Simulation summary

1. NiSi2 in Fm-3m, N interstitial, most favorable position, N surrounded by 2 Si and 1 Ni atoms: r2SCAN meta-GGA nearest N–Si separation 1.67 Å, nearest N–Ni separation 1.85 Å, distance between the N atom and the closest Si site of the perfect lattice 1.40 Å